PBEsol predicts that the (001) facet of YAl [Cmcm] (6.6 Å thick film) has a surface energy γ of 1.26 J m⁻².
EAM (force field) predicts that the (100) facet of NiAg₂Al₄ [I4mm] (7.1 Å thick film) (remark: doubtful: the cells may differ in a second way, such as a distortion that only some of them made, so their differences needn't come from the stated change) has a surface energy γ of 1.29 J m⁻².
SCAN+rVV10 predicts that the (010) facet of SrPb₄Se₅ [Immm] (12.2 Å thick film) (remark: doubtful: it includes the strain energy of another functional's geometry) has a surface energy γ of 0.34 J m⁻².
r2SCAN gives the (112̄0) facet of MgCuP [P6₃mc] (5.9 Å thick film) (remark: doubtful: the cells may differ in a second way, such as a distortion that only some of them made, so their differences needn't come from the stated change) a surface energy γ of 0.89 J m⁻².
HSE12s gives the (100) surface of MgAuBiTe3 [P21/m] (8.4 Å film) (remark: doubtful: it includes the strain energy of another functional's geometry) a surface energy γ of 0.05 J m⁻².
HSE12 predicts that the (110) facet of ScAgCuIn [F4̄3m] (6.9 Å thick film) (remark: doubtful: it includes the strain energy of another functional's geometry) has a surface energy γ of 1.27 J m⁻².
PBEsol gives the (100) facet of NbWMo [C2/m] (7.8 Å thick film) a surface energy γ of 3.43 J m⁻².
MACE-MPA-0 (machine-learned potential) predicts that the (110) facet of Pb₃S₂Br₂ [C2/m] (8.0 Å thick film) has a surface energy γ of 0.17 J m⁻².
MACE-MPA-0+D3(BJ) (machine-learned potential) gives the (010) facet of Cd₃SeTe₂ [Cc] (13.5 Å thick film) a surface energy γ of 0.37 J m⁻².
PBEsol gives the (110) facet of Fe₃CoPtNi [P4mm] (7.5 Å thick film) a surface energy γ of 2.53 J m⁻².
SevenNet-l3i5 (machine-learned potential) gives the (110) facet of CoV [Pm3̄m] (6.1 Å thick film) a surface energy γ of 2.44 J m⁻².
MEAM (force field) gives the (101̄0) facet of CoNi₃ [R3̄m] (4.9 Å thick film) a surface energy γ of 1.94 J m⁻².
HSE06 gives the (110) surface of Sc2RuIr [Fm-3m] (9.0 Å film) (remark: doubtful: it includes the strain energy of another functional's geometry) a surface energy γ of 2.32 J m⁻².
HSE06 predicts that the (010) facet of ordered Cd₀.₂Zn₀.₈Se₀.₄Te₀.₆ [Cm] (8.5 Å thick film) has a surface energy γ of 0.28 J m⁻².
r2SCAN predicts that the (001) facet of RbSb [P2₁2₁2₁] (12.7 Å thick film) has a surface energy γ of 0.17 J m⁻².
r2SCAN gives the (110) facet of Cs₂AgGaCl₆ [Fm3̄m] (7.2 Å thick film) a surface energy γ of 0.22 J m⁻².
PBEsol+D3(BJ) gives the (100) facet of AlB₂P₂As [I4̄m2] (6.9 Å thick film) (remark: doubtful: it includes the strain energy of another functional's geometry) a surface energy γ of 1.57 J m⁻².
PBEsol predicts that the (101̄1) facet of Co₂Sb₃ [R3̄c] (5.2 Å thick film) has a surface energy γ of 1.15 J m⁻².
HSE06 predicts that the (001) facet of Pd₂Al [Pnma] (11.7 Å thick film) (remark: doubtful: it includes the strain energy of another functional's geometry) has a surface energy γ of 1.73 J m⁻².
rigid-ion Morse (force field) gives the (112̄0) facet of 3R-ScCuO₂ (6.4 Å thick film) a surface energy γ of 1.13 J m⁻².
HSE06 gives the (112̄0) facet of RaCd₂As₂ [P3̄m1] (9.1 Å thick film) a surface energy γ of 0.52 J m⁻².
HSEsol predicts that the (001) facet of Ni₈Ga₂Sb [C2/m] (16.4 Å thick film) (remark: doubtful: it includes the strain energy of another functional's geometry) has a surface energy γ of 2.19 J m⁻².
HSE06 gives the (010) facet of Hf₂RuPdBi₂ [I4̄2d] (6.8 Å thick film) (remark: doubtful: it includes the strain energy of another functional's geometry) a surface energy γ of 1.43 J m⁻².
HSEsol predicts that the (110) surface of LaHfRh2 [P4/mmm] (9.2 Å film) (remark: doubtful: it includes the strain energy of another functional's geometry) has a surface energy γ of 1.23 J m⁻².